| formula | case | method | remark | q for E_VBM ≤ EF ≤ E_CBM in a-ZrO2 [e] |
|---|---|---|---|---|
| oxygen-vacancy–fluorine complex near the interface of an amorphous ZrO2 film on amorphous Al2O3 | 0.6 Å from interface 1 on the amorphous ZrO2 side | r²SCAN | one site in one model; shallow levels aren't counted | 1 |